First-principles data

crystal & space group & case & functional & result \\
\hline
BiSb3SeTe5 & - & 2D sheet & PBEsol & ionization potential 5.0 eV \\
Hf2ZrS2Se4 & Cm, no. 8 & 2D sheet, 1 layer thick & r2SCAN+D3(BJ) & energy of formation -1.6 eV per atom \\
body-centered cubic W (110) & - & 8.9 Å thick & LDA & density of states within about 0.2 eV of the Fermi level 0.755 states/eV per atom \\
HfSSe & P-3m1 & P substituting for S, 12.5% P & r2SCAN+D3(BJ) & lattice constant a 3.685 Å; lattice constant c 11.86 Å; mean distance from the doped site to its 3 nearest neighbours 2.556 Å; change in volume per atom -1.528 % \\
CrB4 & Immm & (110) surface, 9.7 Å film & PBEsol & surface energy 2.7 J/m² \\
FeB-type TiSi (010) & - & 3.6 Å thick & WC & density of states at the Fermi level 0.668 states/eV per atom \\
Rb3Bi & - & (0001)-oriented slab, approximately 12 Å thick, with K on the outermost Rb sites & HSE03 & calculated smallest direct gap 0.467 eV \\
CoMnCTe (100) & Pmn21, no. 31 & 4.4 Å thick & SevenNet-l3i5 (machine-learned potential) & surface energy 1.2 J/m² \\